DFT results

At the r²SCAN level, trigonal Ga3In3Sb2As4 in P3m1 shows a bulk modulus of 55 GPa. According to TM, tetragonal Ag5Ti in P4/mmm has a reflectivity at 589 nm of 62.85 %, a RI at 589 nm of 1.971, an extinction coefficient at 589 nm of 3.521, a RI at 193 nm of 1.056 and an extinction coefficient at 193 nm of 1.603. According to GGA-PBEsol, rhombohedral Cd3MgS2Se2 in R3m has a hole effective mass mh* harmonically averaged over directions of 0.320 m0. At the optB88-vdW level, rhombohedral Ge2STe in R3m (-0.75% biaxial strain in the (0001) plane) shows a computed minimum vertical band gap of 0.870 eV. According to r²SCAN+rVV10, trigonal SnVTa2Se8 in P3m1 (-3% uniaxial strain along [11-20]) has a unit cell dimension a of 3.575 Å, a lattice parameter c of 25.24 Å, a volumetric mass density of 7.060 g/cm^3, a mean nearest-neighbour distance of 2.585 Å, a shortest Sn–neighbor distance in the first coordination shell of 2.633 Å and a longest Sn bond length in the first coordination shell of 2.654 Å. At the DFT-LDA level, monoclinic As2TeSeBr2 in Pm (Pm order with 62% unlike pairs) shows an atomic volume of 27.1 Å³ per atom. At the GGA-PBEsol level, rhombohedral ZnMn3 in R-3m shows a computed bandgap of 0.00 eV. According to SevenNet-0 (machine-learned potential), hexagonal Rh6YGe4 in P-6m2 has an atomic volume of 15.8 Å³ per atom. According to rev-vdW-DF2, trigonal ZrHfSe2Te2 in P-3m1 (+0.5% biaxial strain in the (0001) plane) has a computed bandgap of 0.00 eV. According to SevenNet-l3i5 (machine-learned potential), monoclinic Pt2CoFe9 in C2/m has an atomic volume of 12.7 Å³ per atom. According to r²SCAN+rVV10, trigonal GeSiC in P-3m1 (-3.6% biaxial strain in the (0001) plane) has an atomic volume of 13.8 Å³ per atom. According to r²SCAN, hexagonal PuKCO5 in P63/mmc has a total magnetic moment per atom of 0.38 μB per atom.